Cu3AuI4 (P-43m), (211) surface; r2SCAN+rVV10 (remark: perhaps lowered by a distortion); E_surf 0.2 J m⁻²